Calculated properties

[r2SCAN+rVV10] P-3m1 TiSe2(0001) on Fd-3m LaPt2(111): shortest distance across = 2.44 Å, contact potential = 1.70 eV